Simulation summary

r²SCAN+rVV10 gives the As interstitial (As_i) in ordered Ga0.5Al0.5Sb [P-4m2] (an ordered alloy) a closest arsenic–gallium distance, charge state +1 of 2.36 angstrom, a closest arsenic–gallium distance, charge state 0 of 2.42 angstrom and a closest arsenic–gallium distance, charge state -1 of 2.39 angstrom.
DD-RSH-CAM predicts that interstitial As in Ga3AlP4 [P-43m] (an ordered alloy) has a closest arsenic–gallium distance, charge state -1 of 2.31 angstrom.